{"compound": "the reaction ScCp3(g) + 3 Al(C2H5)3(g) → Al3Sc(s) + 3 CpH(g) + 9 C2H4(g) + 3 H2(g)", "method": "r2SCAN+rVV10//rev-vdW-DF2", "remark": "this method missed its lab check, putting depositions too far uphill", "ΔE_elec of reaction [eV]": 10.57, "reaction free energy ΔG(T = 200 °C, p_i = 1 bar for each gas) [eV]": 2.44, "reaction free energy ΔG(T = 300 °C, p_i = 1 bar for each gas) [eV]": 0.98, "reaction free energy ΔG(T = 400 °C, p_i = 1 bar for each gas) [eV]": -0.46}
{"compound": "the reaction MoBr4(g) + 4/3 (CH3)3CNH2(g) → Mo(s) + 4/3 CH3C(CH2)CH3(g) + 2/3 N2(g) + 4 HBr(g)", "method": "rev-vdW-DF2", "remark": "this method missed its lab check, putting depositions too far uphill", "ΔE_elec of reaction [eV]": 2.87, "reaction free energy ΔG(T = 200 °C, p_i = 1 bar for each gas) [eV]": -0.08, "reaction free energy ΔG(T = 300 °C, p_i = 1 bar for each gas) [eV]": -0.58, "reaction free energy ΔG(T = 400 °C, p_i = 1 bar for each gas) [eV]": -1.08}
{"compound": "reaction Ru(cod)(CO)3(g) + 1/9 (CH3)3CNH2(g) → Ru(s) + 59/18 CH3CCH(g) + 3/2 CO2(g) + 1/9 HCN(g)", "system": "cod: 1,5-cyclooctadiene", "method": "r2SCAN+rVV10//rev-vdW-DF2", "remark": "this method missed its lab check, putting depositions too far uphill", "ΔE_elec of reaction [eV]": 5.31, "reaction free energy ΔG(T = 200 °C, p_i = 1 bar for each gas) [eV]": 1.84, "reaction free energy ΔG(T = 300 °C, p_i = 1 bar for each gas) [eV]": 1.19, "reaction free energy ΔG(T = 400 °C, p_i = 1 bar for each gas) [eV]": 0.55}
{"compound": "reaction of RhCl(CO)₂(g) with 1/3 Al(CH₃)₃(g) to form Rh(s), 1/3 AlCl₃(g), 1/2 C₂H₆(g) and 2 CO(g)", "method": "rev-vdW-DF2", "remark": "this method missed its lab check, putting depositions too far uphill", "ΔE_elec of reaction [eV]": -0.85, "reaction free energy ΔG(T = 200 °C, p_i = 1 bar for each gas) [eV]": -1.65, "reaction free energy ΔG(T = 300 °C, p_i = 1 bar for each gas) [eV]": -1.80, "reaction free energy ΔG(T = 400 °C, p_i = 1 bar for each gas) [eV]": -1.95}
{"compound": "reaction Co(acac)3(g) + 13/2 SiH2Cl2(g) → CoSi2(s) + 9/2 SiCl2(g) + 9/2 C2H2(g) + 6 CO(g) + 21/2 H2(g) + 4 HCl(g)", "system": "acac: acetylacetonate", "method": "optB88-vdW//rev-vdW-DF2", "remark": "this method missed its lab check, putting depositions too far uphill", "ΔE_elec of reaction [eV]": 28.51, "reaction free energy ΔG(T = 200 °C, p_i = 1 bar for each gas) [eV]": 10.81, "reaction free energy ΔG(T = 300 °C, p_i = 1 bar for each gas) [eV]": 7.67, "reaction free energy ΔG(T = 400 °C, p_i = 1 bar for each gas) [eV]": 4.52}
{"compound": "reaction Co(CH2CHCH2)(CO)3(g) + SiH3Cl(g) → CoSi(s) + 1/2 C2H4(g) + C2H2(g) + 3 CO(g) + 3/2 H2(g) + HCl(g)", "method": "r2SCAN+rVV10//rev-vdW-DF2", "remark": "this method missed its lab check, putting depositions too far uphill", "ΔE_elec of reaction [eV]": 4.59, "reaction free energy ΔG(T = 200 °C, p_i = 1 bar for each gas) [eV]": 0.97, "reaction free energy ΔG(T = 300 °C, p_i = 1 bar for each gas) [eV]": 0.30, "reaction free energy ΔG(T = 400 °C, p_i = 1 bar for each gas) [eV]": -0.36}
{"compound": "reaction Ir(CH2CHCH2)3(g) + 3/2 H2(g) → Ir(s) + 9/2 C2H4(g)", "method": "RPBE//rev-vdW-DF2", "remark": "this method missed its lab check, putting depositions too far uphill", "ΔE_elec of reaction [eV]": -0.84, "reaction free energy ΔG(T = 200 °C, p_i = 1 bar for each gas) [eV]": -2.62, "reaction free energy ΔG(T = 300 °C, p_i = 1 bar for each gas) [eV]": -3.00, "reaction free energy ΔG(T = 400 °C, p_i = 1 bar for each gas) [eV]": -3.38}
{"compound": "reaction 2 Ru(dmbd)(CO)3(g) + Si3H8(g) → Ru2Si3(s) + 6 C2H2(g) + 6 CO(g) + 8 H2(g)", "system": "dmbd: 2,3-dimethylbutadiene", "method": "RPBE//rev-vdW-DF2", "remark": "this method missed its lab check, putting depositions too far uphill", "ΔE_elec of reaction [eV]": 15.96, "reaction free energy ΔG(T = 200 °C, p_i = 1 bar for each gas) [eV]": 3.05, "reaction free energy ΔG(T = 300 °C, p_i = 1 bar for each gas) [eV]": 0.75, "reaction free energy ΔG(T = 400 °C, p_i = 1 bar for each gas) [eV]": -1.56}